{"compound": "MgZr4C5", "space_group": "I4/m", "method": "DFT (r2SCAN)", "ΔEf [eV/atom]": -0.53}
{"compound": "Mo3O6F2", "space_group": "P2/m, monoclinic", "system": "no spin", "method": "DFT (r2SCAN)", "ΔEf [eV/atom]": -2.20}
{"compound": "AlZnNOF6", "space_group": "Ima2, orthorhombic", "method": "HSE06+D3", "ΔEf [eV/atom]": -2.36}
{"compound": "OsTiYO6", "space_group": "P312, trigonal", "method": "hybrid DFT (HSE06)", "ΔEf [eV/atom]": -2.51}